Calculated properties

We ran r2SCAN on MoIr₅Pt₂ (R3̄m) and found that its enthalpy of formation is -0.16 eV atom⁻¹. When a La₂Au(013) slab (Pnma) is calculated with PBEsol, the surface energy γ is 0.96 J/m^2. We ran r2SCAN on LiZrPtIn (F4̄3m) and found that its ρ is 9.83 g/cc, its E_compound − E_competing phases is -74 meV atom⁻¹ and its cohesive energy (E_coh) is 4.71 eV atom⁻¹. We ran r2SCAN on Zr3InC2Bi (P3m1) and found that its enthalpy of formation is -0.74 eV atom⁻¹. We ran r2SCAN on Ir₆ZnAl₅ (P4/mmm) and found that its B0 is 249 GPa. We ran r2SCAN on V₁₆N₁₇ (P6̄m2) and found that its G-modulus is 256 GPa and its Young's modulus E is 618 GPa. We ran r2SCAN on a H interstitial defect (Hᵢ) in Ge₃Ir₂Te₃ (R3̄) (remark: may include the filling of a band) and found that its binding energy (BE) of one additional H atom is -1.11 eV. When NaY₄C₃ (P6₃/mmc) is calculated with r2SCAN (remark: the magnetic order is undecided), the largest atom-resolved magnetic moment is 0.40 Bohr magnetons, the Js is 0.04 T, the absolute spin polarisation at the Fermi level is 29 % and the energy gain of the FM state over the most stable alternative spin configuration is 1 meV per magnetic atom. We ran r2SCAN+rVV10 on SrBi₂Se₄ (Imma) and found that its G-modulus is 24 GPa and its Young's modulus E is 61 GPa. When the (20-1) surface of Y2Ti2Si2O11 (P21/c) is calculated with r2SCAN, the surface energy γ is 0.89 J/m^2. We ran r2SCAN+rVV10 on Sn₃(SO₄)₂(SeO₄)₄ (P2₁/c) and found that its computed band gap Eg is 2.98 eV. We ran r2SCAN on LaYRh₂ (Amm2) and found that its B0 is 91 GPa.